Calculated properties

- cobalt aluminide (#221), randomly distributed Co_Al substitutional defects, 6.1 per 100 lattice sites, or 12% of the Al sites, begun with parallel moments: r2SCAN on PBEsol geometries (remark: this functional tends to overestimate metals' moments) site-averaged absolute magnetic moment 0.44 Bohr magnetons, maximum magnitude of the on-site magnetic moment 2.18 Bohr magnetons
- amorphous FeSi2, melt-quenched, begun with parallel moments: LDA on PBEsol geometries (remark: a learned potential made the glass) mean size of an atom's magnetic moment 0.00 μB, largest size of an atom's magnetic moment 0.18 μB
- Co (P63/mmc), randomly placed Si atoms on Co sites, 12.0 per 100 lattice sites, begun with parallel moments: GGA-PBEsol site-averaged absolute magnetic moment 1.18 Bohr magnetons, maximum magnitude of the on-site magnetic moment 1.59 Bohr magnetons